Simulation summary

formula; space group; case; theory; result
Mg2GeSiN4; Pmn21; at 600 K; r²SCAN; "κ_ph 27 W/(m·K); isotopically pure κ_ph 28 W/(m·K); lattice thermal conductivity including grain-boundary scattering (100 nm grains) 14 W/(m·K); lattice contribution to the thermal diffusivity 8.2 mm²/s; isochoric heat capacity Cv 3.28 MJ/(m³ K); heat-capacity-weighted phonon–phonon linewidth in per cent of frequency 0.96"
quartz-type boron arsenate; -; at 300 K; r²SCAN; "κ_ph 11 W/(m·K); isotopically pure κ_ph 12 W/(m·K); lattice thermal conductivity including grain-boundary scattering (100 nm grains) 6.2 W/(m·K); lattice contribution to the thermal diffusivity 4.8 mm²/s; isochoric heat capacity Cv 2.38 MJ/(m³ K); heat-capacity-weighted phonon–phonon linewidth in per cent of frequency 1.2"
orthorhombic ThSe2 (thorium diselenide); No. 62; at 300 K; r²SCAN+rVV10; "κ_ph 1.6 W/(m·K); isotopically pure κ_ph 1.7 W/(m·K); lattice thermal conductivity including grain-boundary scattering (100 nm grains) 1.3 W/(m·K); lattice contribution to the thermal diffusivity 1.0 mm²/s; isochoric heat capacity Cv 1.57 MJ/(m³ K); heat-capacity-weighted phonon–phonon linewidth in per cent of frequency 2.0"
monoclinic S2SiSr2Te2; No. 11; at 600 K; r²SCAN+rVV10; "lattice thermal conductivity along the a axis 0.60 W/(m·K); κ_L along b 0.63 W/(m·K); LTC along the c-axis 0.59 W/(m·K)"